Crystal, System, Method, Remark, Result
"TiSi2(001) (Strukturbericht C54, clean surface)", "Si atom (bonded to 3 H, and to Si and Ti of the surface) of intact adsorbed Si2H6, adsorbate coverage of 0.64 per nm²", r2SCAN ΔSCF on r2SCAN+rVV10 geometries, "its lab check passed, but had no case like this; the thin slab distorts; the surface is metastable, as it has a lower form; partly dissociated, with a bond stretched by over 18%; at best metastable, as a reacted form is lower", binding energy E_b of the silicon 2p3/2 level with respect to the Fermi energy after calibration to one experimental line 99.95 eV; XPS chemical shift of Si 2p3/2 from the substrate component 0.98 eV; initial-state contribution to the Si 2p3/2 core-level shift relative to the substrate peak 0.46 eV; final-state relaxation term in BE(Si 2p3/2) − BE(substrate Si 2p3/2) 0.52 eV
"hydroxylated monoclinic HfO2(-111), with 2.3 terminal OH and 2.3 bridging OH per nm²", "Si atom (bonded to C and 3 Cl, and to O of the surface) of intact adsorbed Si(nPr)Cl3, coverage 0.76 per nm²", PBEsol ΔSCF on r2SCAN+rVV10 geometries, "its lab check passed, but had no case like this; at best metastable, as a reacted form is lower", "E_B(Si 2p3/2) (adsorbate-free surface E_vac = 0, calibrated to one experimental line) 107.79 eV"